With rev-vdW-DF2, we obtain for the reaction Ru(PhEt)(chd)* → Ru(cyclo[CH2CHCHCHCHCH])(PhEt)* + H* on Ru(0001) precovered with 5.0 H per nm² (1.59 nm² cell, PhEt: ethylbenzene, chd: 1,3-cyclohexadiene) (remark: the search may have missed a lower arrangement of the layer) a C–H distance in the transition state, breaking bond of 1.58 angstrom, an absolute value of the transition-state imaginary frequency, frozen slab of 873 1/cm, a Bader charge on the adsorbate in the transition state (net) of -0.03 e and a ΔZPE‡ (forward) of -0.15 eV.
Calculations on Mo(321): cyclo[C(CHCH)CCCHCHCH]* → cyclo[C(CHC)CCCHCHCH]* + H* with rev-vdW-DF2 yield a C–H distance in the transition state, breaking bond of 1.68 angstrom, an absolute value of the transition-state imaginary frequency, frozen slab of 912 1/cm, a Bader charge on the adsorbate in the transition state (net) of -2.55 e and a ΔZPE‡ (forward) of -0.13 eV.
Calculations on the reaction CHCCCH2CHC* + O* → CHCCCHCHC* + OH* on the Rh(211) surface with rev-vdW-DF2 yield a C–H distance in the transition state, breaking bond of 1.31 angstrom, a forming H-O bond distance at the TS of 1.38 angstrom, an absolute value of the transition-state imaginary frequency, frozen slab of 1288 1/cm, a Bader charge on the adsorbate in the transition state (net) of -1.32 e and a ΔZPE‡ (forward) of -0.14 eV.
With rev-vdW-DF2, we obtain for the reaction Ir(EtCp)(CO)2* → Ir(cyclo[C(CHCH3)CHCHCHCH])(CO)2* + H* on Ir(111) a C–H distance in the transition state, breaking bond of 1.59 angstrom, an absolute value of the transition-state imaginary frequency, frozen slab of 560 1/cm, a Bader charge on the adsorbate in the transition state (net) of -0.12 e and a ΔZPE‡ (forward) of -0.19 eV.